formula & space group & method & remark & formation energy from the elements [eV atom⁻¹] \\
\hline
Al2CS & R-3m & RPBE & doubtful: it includes the strain energy of another functional's geometry & -0.35 \\